DFT results

When Cs2NaPt3RhTe6 (R-3m) (carriers: holes) is calculated with a thermal average over PBEsol's bands (fitted to HSE06's, with spin-orbit coupling), the m*h,cond (HSE06 bands) is 0.603 m0.
When BeGeN2 (Pmc21) (carriers: holes) is calculated with a thermal average over PBEsol's bands (fitted to HSE06's, with spin-orbit coupling), the m*h,cond (HSE06 bands) is 0.973 m0.
We ran a thermal average over PBEsol's bands (fitted to HSE06's, with spin-orbit coupling) on Ga2SiTe (I-42d) (carriers: holes) and found that its m*h,cond (HSE06 bands) is 0.347 m0.
We ran a thermal average over PBEsol's bands (fitted to HSE06's) on Sc2TiO5 (Cmcm) (carriers: holes) and found that its m*h,cond (HSE06 bands) is 1.546 m0.
We ran a thermal average over PBEsol's bands (fitted to HSE06's, with spin-orbit coupling) on ordered Mg0.25Zn0.75Se (I-42m) (carriers: holes) and found that its m*h,cond (HSE06 bands) is 0.779 m0.
We ran a thermal average over PBEsol's bands (fitted to HSE06's, with spin-orbit coupling) on CdBeTe2 (P-4m2) (carriers: holes) and found that its m*h,cond (HSE06 bands) is 0.323 m0.
We ran a thermal average over PBEsol's bands (fitted to HSE06's, with spin-orbit coupling) on InTe (Pnnm) (carriers: holes) and found that its m*h,cond (HSE06 bands) is 0.463 m0.
When Ga4Si2As2TeSe3 (P3m1) (carriers: holes) is calculated with a thermal average over PBEsol's bands (fitted to HSE06's, with spin-orbit coupling), the m*h,cond (HSE06 bands) is 0.282 m0.